Simulation summary

1. Cd1 Hg1 Mg1 Se4 Zn1 in I-4: HSE06 hybrid DFT calculated band gap 1.6 eV
2. Mn4Fe2Si3Ge3 in Imm2: r2SCAN meta-GGA calculated band gap 0.0 eV
3. Cd4 Hg1 Se1 Te4 in R3m: AM05 (remark: doubtful: the gap is so narrow that the bands may be crossed or inverted) calculated band gap 0.1 eV
4. LuMoN3 in Cmcm: HSE06 hybrid DFT calculated band gap 1.5 eV
5. Co2 Fe1 In4 in I4/mmm: HSE06 hybrid DFT (remark: doubtful: the cell isn't fully relaxed) calculated band gap 0.0 eV
6. scandium tantalate in C2/c: HSE03 calculated band gap 5.2 eV
7. As2 Au1 Ge1 in C2/m, at 10 GPa: HSE06 hybrid DFT calculated band gap 0.0 eV
8. Au2 Pt1 in Immm: HISS calculated band gap 0.0 eV
9. Nb1 Rh1 in P4/mmm, [100], [001] shear strain component = +2.4%: HISS calculated band gap 0.0 eV [expt.: unstrained Nb1 Rh1 (L1_0, P4/mmm): band gap 0 eV (a metal, no gap)]
10. CsRb3Tl2Ag2Te4 in Pm: r2SCAN meta-GGA calculated band gap 1.6 eV
11. Co2IrSi3 in P4/mmm: BLYP calculated band gap 0.0 eV
12. Ni1 O6 Se1 Sr1 in P312, at 6 GPa: DFT-LDA calculated band gap 1.2 eV
13. As1 Cu1 S1 Si1 in R3m: MN12-SX calculated band gap 1.1 eV
14. Cd1 Cu2 Se1 Si1 Te3 in Cm: r2SCAN0+SOC calculated band gap 2.0 eV
15. Ga4 Se1 Te3 in Pm, [100], [010] shear strain component = +1.5%: RS-DDH calculated band gap 1.1 eV
16. Hf1 Nb1 Te6 Zr1 in P3m1, +1.6% biaxial (0001) strain at constant perpendicular cell length: vdW-DF3-opt2 calculated band gap 0.0 eV
17. As1 Au1 Te1 in Cm: TM calculated band gap 0.0 eV
18. Ta2WRu in Fm-3m: GGA-PBEsol calculated band gap 0.0 eV
19. Cr1 Nb2 in I4/mcm: HISS calculated band gap 0.0 eV
20. InGaSe3 in Cc: B1WC calculated band gap 1.7 eV
21. TePCl in P3m1: HLE17 calculated band gap 1.4 eV
22. Mg3 S5 Zn2 in R3m: HSE12 calculated band gap 4.0 eV
23. P2 Pd1 Rb2 in Cmcm: rMS-RPBEl calculated band gap 1.4 eV
24. Al1 Ba2 Ga1 Sn2 Zn4 in Amm2: AM05 calculated band gap 0.0 eV
25. Cu1 La1 Mg1 Zn1 in F-43m: HSE06 hybrid DFT calculated band gap 0.0 eV
26. Cd3 S4 Se1 Zn2 in R3m: HSE06 hybrid DFT calculated band gap 1.7 eV
27. Ba1 Hf3 O9 Sr2 in P4/mmm: PBE0-1/3 calculated band gap 6.8 eV
28. Al2 Te5 in Cmc2₁, (001) in-plane biaxial strain of +1%: r2SCANh+SOC calculated band gap 1.6 eV
29. Ni4NbWAl6 in C2/m: GGA-PBEsol calculated band gap 0.0 eV
30. aluminum monotelluride in R3m, at 1.5 GPa: TASK calculated band gap 1.5 eV
31. Au3NbTe4 in P-43m: r2SCAN0 calculated band gap 2.4 eV
32. CsK2BiF6 in R3, at 6 GPa: evGW@r2SCAN calculated band gap 8.7 eV